Computed values

At the ωB97X-D3(BJ) level, the product complex of the gas-phase ligand exchange Ti(CH3)Cl3 + Al(N(CH3)2)3 → Ti(N(CH3)2)Cl3 + Al(N(CH3)2)2(CH3) (singlet) shows a separation of the aluminum and carbon atoms between which the reaction forms a bond of 1.95 Å and a MBO of the Al–C bond that forms in the reaction of 1.15.
At the ωB97X-D3(BJ) level, the reactant complex of the gas-phase ligand exchange Sc(MeCp)3 + AlCl3 → Sc(MeCp)2Cl + Al(MeCp)Cl2 (singlet) shows a separation of the aluminum and carbon atoms between which the reaction forms a bond of 2.13 Å and a MBO of the Al–C bond that forms in the reaction of 0.67.
At the ωB97X-D3(BJ) level, the product complex of the gas-phase ligand exchange PtH(MeCp)(CH3)2 + AlH3 → PtH2(MeCp)(CH3) + AlH2(CH3) (total electron spin 0) shows a separation of the aluminum and carbon atoms between which the reaction forms a bond of 1.97 Å and a MBO of the Al–C bond that forms in the reaction of 1.05.
According to ωB97X-D3(BJ), the reactant complex of the gas-phase reaction Al(CH3CH(CH3)O)(CH3)2 + Si(OH)3(Si(OH)3) → Al(CH3CH(CH3)O)(Si(OH)3)(CH3) + Si(OH)3(CH3) (singlet; second reactant: a molecular model of an oxygen vacancy, which is an Si-Si bond; surface modeled: silica) has an aluminum–carbon distance for the bond that the reaction cleaves of 1.96 Å, a Mayer bond order (MBO) of the Al–C bond cleaved during the reaction of 1.12, an internuclear distance R(Si-Si) of the bond that undergoes scission of 2.32 Å, a MBO(Si–Si), bond broken by the reaction of 0.88, a separation of the aluminum and silicon atoms between which the reaction forms a bond of 3.23 Å and a MBO of the Al–Si bond that forms in the reaction of 0.03.
At the ωB97X-D3(BJ) level, the gas-phase protolysis Al(CH3)I2 + HI → AlI3 + CH4 shows a length of the first reactant's aluminum–carbon bond undergoing reaction of 1.93 Å, a Mayer bond order of the reacting Al-C bond in the first reactant of 1.14, a net charge on the Al atom in reactant 1 by Hirshfeld partitioning of 0.44 e, a d(H–I) of the reacting bond in the second reactant of 1.61 Å and a Mayer bond order of the reacting H-I bond in the second reactant of 0.99.
At the ωB97X-D3(BJ) level, an intermediate of the gas-phase ligand exchange Ru(CH3)Cp(CO)2 + AlCl3 → Ru(CH3)Cl(CO)2 + AlCpCl2 (singlet state, old and new bonds both present) shows a separation of the aluminum and carbon atoms between which the reaction forms a bond of 1.99 Å and a MBO of the Al–C bond that forms in the reaction of 1.06.